First-principles data

weberite-type La₃TaO₇ (space group Cmcm) by DFT-r2SCAN (remark: has imaginary modes; without LO-TO splitting) -> top optical phonon 815 cm⁻¹
Mn₁₁Pd₂₁ (space group P4/mmm) by DFT-r2SCAN (remark: without LO-TO splitting) -> top optical phonon 236 cm⁻¹
1212-type TlBa₂PrCu₂O₇ by DFT-r2SCAN (remark: has imaginary modes; without LO-TO splitting) -> top optical phonon 541 cm⁻¹
BaPd₂O₃ (space group I4₁/amd) by DFT-r2SCAN (remark: without LO-TO splitting) -> top optical phonon 656 cm⁻¹
Ba₃SrN₂F₂ (space group Cm) by DFT-r2SCAN (remark: without LO-TO splitting) -> top optical phonon 408 cm⁻¹
CrMoO4 (space group I41md) by r2SCAN+U (remark: without LO-TO splitting) -> top optical phonon 792 cm⁻¹
Sr₂Cu(SeO₃)₃ (space group P1̄) by DFT-r2SCAN (remark: without LO-TO splitting) -> top optical phonon 829 cm⁻¹
PrTaO4 (space group P21/c) by DFT-r2SCAN (remark: without LO-TO splitting) -> top optical phonon 861 cm⁻¹
SrAu₂S₄ (space group I4₁/a) by DFT-r2SCAN (remark: without LO-TO splitting) -> top optical phonon 369 cm⁻¹
C2H6BaN8O4 (space group C2/c) by r2SCAN+rVV10 (remark: without LO-TO splitting) -> top optical phonon 3554 cm⁻¹
Ba₂CaCrO₆ (space group Fm3̄m) by DFT-r2SCAN (remark: without LO-TO splitting) -> top optical phonon 761 cm⁻¹
KLaTe₂ (space group R3̄m) by r2SCAN+rVV10 (remark: without LO-TO splitting) -> top optical phonon 150 cm⁻¹
FeSi₂ (space group Fm3̄m) by DFT-r2SCAN (remark: has imaginary modes; without LO-TO splitting) -> top optical phonon 330 cm⁻¹
V₆O₁₃ (space group Fmmm) by r2SCAN+U (remark: has imaginary modes; without LO-TO splitting) -> top optical phonon 905 cm⁻¹
Ag2O3 (space group Fdd2) by DFT-r2SCAN (remark: without LO-TO splitting) -> top optical phonon 578 cm⁻¹
C₆H₆CuN₅ (space group Pmmn) by r2SCAN+rVV10 (remark: without LO-TO splitting) -> top optical phonon 3107 cm⁻¹